formula, space group, theory, cell volume per atom [Å³ per atom]
CaMg2(PO4)2, P-3, r2SCAN, 13.4
Ba2LaAs2Cl, P-3m1, HSE06, 34.1